First-principles data

Calculations on p-type carriers in SnGeTe₂ [No. 6] with HSE06 + spin-orbit coupling yield a (PF/τ)_max (300 K, abs(S) ≥ 100 μV/K) of 12 ×10¹⁰ W/(m K² s). Calculations on TiCr2 [Fd-3m] with r²SCAN yield a temperature coefficient of resistivity at 300 K of 0.41 % per K, a specific electrical resistance at 77 K of 1.1 μΩ cm, a 8 nm wire resistivity at 300 K along the best of three axes of 31 μΩ cm, a current-weighted electron mean free path at 300 K of 11 nm, a Drude momentum relaxation time at 300 K of 20 fs and an electronic heat conductivity λe at 300 K by the Wiedemann–Franz–Lorenz law of 52 W/(m·K). With r²SCAN, we obtain for Na₆ZnS₄ [No. 186] a highest phonon frequency ω_max of 327 cm⁻¹, a highest LO phonon frequency at Γ of 327 cm⁻¹, a DOS-weighted average phonon frequency ωav of 173 cm⁻¹, a θD (from mean phonon frequency) of 332 K, a width of the largest phonon bandgap of 15 cm⁻¹ and a zero-point energy correction of 32.2 meV/atom. With r²SCAN, we obtain for Li₂SiO₃ [No. 36] a maximum squared thickness-shear coupling factor of 10.5 %, a maximum e31,f of a clamped film of 0.66 C/m2 and a highest piezoelectric harvester figure of merit of 6.8 GPa. Calculations on p-type carriers in PtCr₂O₈ [No. 12] with HSE06 + spin-orbit coupling yield a Seebeck coefficient S at T = 900 K and doping concentration 1e+18 cm⁻³ of 783 uV/K, a Seebeck coefficient S at T = 900 K and doping concentration 1e+19 cm⁻³ of 584 uV/K, a Seebeck coefficient S at T = 900 K and doping concentration 1e+20 cm⁻³ of 386 uV/K and a Seebeck coefficient S at T = 900 K and doping concentration 1e+21 cm⁻³ of 185 uV/K. With r2SCAN+U, we obtain for KCaUCl₆ [No. 163] a K RMS displacement per axis at 298 K of 0.188 Å, a Ca RMS displacement per axis at 298 K of 0.173 Å, a U RMS displacement per axis at 298 K of 0.169 Å and a Cl RMS displacement per axis at 298 K of 0.215 Å. With r²SCAN, we obtain for NdTm₃S₆ [No. 11] a ⟨ħω_LO⟩ of 38 meV. Calculations on Zn₂PdO₄ [No. 91] (at 300 K) with r²SCAN yield a phonon thermal conductivity along the a axis of 18 W/(m·K), a κL,b of 18 W/(m·K) and a lattice part of the thermal conductivity along c of 20 W/(m·K). With r²SCAN, we obtain for BaCu₂O₄ [No. 88] (at 600 K) a cubic anharmonic force as a percentage of the harmonic force at classical thermal displacements of 23, a four-phonon percentage of the total scattering rate of heat-carrying phonons of 9 and a wave-like tunneling share of κL in percent of 12. With r2SCAN+rVV10, we obtain for AlSiAsSe [P3m1] (at 300 K) a Λ_median of heat-carrying phonons of 120 nm, a median heat-carrier speed of 2.7 km/s and a median τph (heat carriers) of 41 ps. With r²SCAN, we obtain for KOH·H₂O [No. 14] a root mean square displacement (RMSD) of K along the crystallographic a axis at 298 K of 0.150 Å, a square root of the b-axis mean-square displacement of K at 298 K of 0.149 Å, a K c-axis RMS displacement at 298 K of 0.150 Å, a root mean square displacement (RMSD) of O along the crystallographic a axis at 298 K of 0.154 Å, a square root of the b-axis mean-square displacement of O at 298 K of 0.163 Å and an O c-axis RMS displacement at 298 K of 0.156 Å. Calculations on β-CuAlCl₄ with r2SCAN+rVV10 yield a Cu RMS displacement per axis at 0 K of 0.064 Å, an Al RMS displacement per axis at 0 K of 0.057 Å and a Cl RMS displacement per axis at 0 K of 0.065 Å.